{"compound": "Sc12Co5Te", "space_group": "#71", "method": "r²SCAN", "Sc 3d orbital occupancy per atom": 1.9, "normalized first moment of the occupied Sc 3d projected density of states about E_F [eV]": -1.52, "Co 3d orbital occupancy per atom": 8.0, "normalized first moment of the occupied Co 3d projected density of states about E_F [eV]": -1.88, "Te 5s orbital occupancy per atom": 1.7, "normalized first moment of the occupied Te 5s projected density of states about E_F [eV]": -12.95}
{"compound": "FeAgGa", "space_group": "#129", "method": "r²SCAN", "Fe 3d orbital occupancy per atom": 6.8, "normalized first moment of the occupied Fe 3d projected density of states about E_F [eV]": -2.51, "Ag 4d orbital occupancy per atom": 9.8, "normalized first moment of the occupied Ag 4d projected density of states about E_F [eV]": -5.22, "Ga 4s orbital occupancy per atom": 1.2, "normalized first moment of the occupied Ga 4s projected density of states about E_F [eV]": -7.33}
{"compound": "C9H6N2O2S", "space_group": "#2", "method": "r²SCAN+rVV10", "N 2p orbital occupancy per atom": 3.6, "mean energy of the filled nitrogen 2p states measured from the valence band edge [eV]": -4.85, "S 3p orbital occupancy per atom": 3.8, "mean energy of the filled sulfur 3p states measured from the valence band edge [eV]": -3.28}
{"compound": "Ba8SrAg2", "space_group": "#12", "method": "r²SCAN", "Ba 5p orbital occupancy per atom": 6.0, "normalized first moment of the occupied Ba 5p projected density of states about E_F [eV]": -14.79, "Ag 4d orbital occupancy per atom": 9.9, "normalized first moment of the occupied Ag 4d projected density of states about E_F [eV]": -5.07}
{"compound": "Y2Zr8O19", "space_group": "P-4m2", "method": "r²SCAN", "Y 4d orbital occupancy per atom": 1.2, "mean energy of the filled yttrium 4d states measured from the valence band edge [eV]": -3.11, "Zr 4d orbital occupancy per atom": 1.7, "mean energy of the filled zirconium 4d states measured from the valence band edge [eV]": -3.69, "O 2p orbital occupancy per atom": 4.9, "mean energy of the filled oxygen 2p states measured from the valence band edge [eV]": -2.62}
{"compound": "CsCuS6", "space_group": "P-1", "method": "r²SCAN+rVV10", "Cs 5p orbital occupancy per atom": 6.0, "mean energy of the filled cesium 5p states measured from the valence band edge [eV]": -8.79, "Cu 3d orbital occupancy per atom": 9.7, "mean energy of the filled copper 3d states measured from the valence band edge [eV]": -2.17, "S 3p orbital occupancy per atom": 4.3, "mean energy of the filled sulfur 3p states measured from the valence band edge [eV]": -4.35}
{"compound": "SrNiCuIn", "space_group": "#160", "method": "r²SCAN", "In 5p orbital occupancy per atom": 3.0, "normalized first moment of the occupied In 5p projected density of states about E_F [eV]": -2.47}
{"compound": "La2Au3In", "space_group": "Fmmm", "method": "r²SCAN", "In 5s orbital occupancy per atom": 1.3, "normalized first moment of the occupied In 5s projected density of states about E_F [eV]": -5.75, "In 5p orbital occupancy per atom": 2.3, "normalized first moment of the occupied In 5p projected density of states about E_F [eV]": -2.20}